Q: What does LAK + Boltzmann transport with a constant mean free path give for orthorhombic NbRuP in Pnma, #62 (r2SCAN-optimized geometry with lattice parameters b < a < c) (remark: not checked against measurements)?
A: The transverse ordinary magnetoresistance Δρ/ρ_0 (three-axis mean, B × mean free path = 100 T·nm) is 2.0 %, the transverse ordinary magnetoresistance Δρ/ρ_0 (three-axis mean, B × mean free path = 1000 T·nm) is 70 %, the longitudinal orbital MR ratio [ρ(B) − ρ(0)]/ρ(0) at Bℓ = 100 T nm, three-axis mean is 0.68 % and the longitudinal orbital MR ratio [ρ(B) − ρ(0)]/ρ(0) at Bℓ = 1000 T nm, three-axis mean is 12 %.

Task: estimate the PBEsol + Boltzmann transport with a constant mean free path result for hexagonal Hf6CoBi2 in P-62m, #189 (crystal structure from r2SCAN) (remark: the same calculation in r2SCAN missed its lab check; so anisotropic that a polycrystal's value can lie far from the mean).
Answer: ordinary low-field Hall coefficient R_H for B ∥ a at 295 K (negative for electrons) -2.06 ×10⁻¹⁰ m³/C, ordinary part of the weak-field Hall coefficient at 295 K for H//c (R_H < 0 if electron-like) 30.7 ×10⁻¹⁰ m³/C and ordinary ⟨R_H⟩ (295 K, B → 0, orientation average) 8.86 ×10⁻¹⁰ m³/C

Q: What does PBEsol (partly with r2SCAN force constants) + T-matrix and Boltzmann transport give for a substitutional aluminum impurity at the carbon site in 4H-silicon carbide (4H, hexagonal carbon site, -1 charge state, defect density 1e20 cm⁻³, electron-phonon scattering neglected) (remark: the same calculation in r2SCAN missed its lab check on dopants that give free carriers; the defect's scattering is probably a little low; from a small supercell, whose images affect the defect strongly)?
A: The average inverse relaxation time for phonon-defect scattering at 2 THz (force-constant change ΔK only) is 0.40 ns⁻¹, the average inverse relaxation time for phonon-defect scattering at 3 THz (force-constant change ΔK only) is 2.2 ns⁻¹, the average inverse relaxation time for phonon-defect scattering at 4 THz (force-constant change ΔK only) is 8.6 ns⁻¹, the average inverse relaxation time for phonon-defect scattering at 6 THz (force-constant change ΔK only) is 230 ns⁻¹, the average inverse relaxation time for phonon-defect scattering at 8 THz (force-constant change ΔK only) is 190 ns⁻¹ and the average inverse relaxation time for phonon-defect scattering at 12 THz (force-constant change ΔK only) is 130 ns⁻¹.

Q: What does DLPNO-CCSD(T)/CBS//B3LYP-D4 plus ωB97M-V/SMD solvation give for the aqueous process that converts HCl + In(OH)2(NHIn(OH)2(H2O))(H2O) to In(OH)2(NH2)(H2O) + InCl(OH)2(H2O) (in pure water, 1 M undissociated molecules, continuum solvation only) (remark: checked against only a few measurements)?
A: The Gibbs free energy of reaction at 25 °C is -95.9 kJ mol⁻¹.

Task: estimate the DFT-HSE06 result for a substitutional antimony impurity at the hafnium site in orthorhombic ordered Hf0.5Zr0.5O2 in Cmmm, #65.
Answer: r_min(Sb–O), charge state q = +1 2.00 Å, off-center distance of the Sb dopant, charge state +1 0.00 Å, r_min(Sb–O), charge state q = -1 2.18 Å and off-center distance of the Sb dopant, charge state -1 0.02 Å

Q: What does DFT-PBEsol give for Ti_i migration in monoclinic gallium oxide (path: the lowest for long-range travel along one line, charge +4) (remark: a rival form or path lies close; not checked against measurements)?
A: The lowest principal value of the elastic dipole difference, saddle point minus orientation-averaged ground state (positive = expansive) is -9.7 eV, the ΔP_2 (ΔP_1 ≤ ΔP_2 ≤ ΔP_3), principal values of the saddle-point elastic dipole minus the orientation-averaged ground-state dipole, positive = expansive is -0.6 eV and the maximum eigenvalue of the elastic dipole difference P_saddle − ⟨P_gs⟩, with ⟨ ⟩ the average over orientations (positive = expansive) is 18.8 eV.

Task: estimate the RPBE result for Cu(111) with 25% of its top-layer atoms replaced by W (remark: the added element's arrangement is assumed).
Answer: vacuum work function 4.63 eV

Task: estimate the CCSD(T)//ωB97X-D3(BJ) result for the gas-phase ion-pair formation e⁻ + CuCl(C2H4) → CuCl⁻ + C2H4⁺ + e⁻ (remark: not checked against measurements).
Answer: 0 K thermochemical limit for the reaction 10.94 eV